First-principles data

HSE06 on r2SCAN geometries run on amorphous InGaZnO4 (cooled at 270 K/ps), O atom (bonded to 1 In and 2 Ga; 3.45 Å from the defect) at an O vacancy (charge +2; the missing O was bonded to 2 Ga and 1 Zn; nearest metals Ga at 2.1 Å, Ga at 2.7 Å, Zn at 2.7 Å, Ga at 3.4 Å and Zn at 3.9 Å) (remark: such values missed their lab check; a learned potential made the glass) finished: ¹⁷O quadrupolar coupling constant C_Q = -5.18 MHz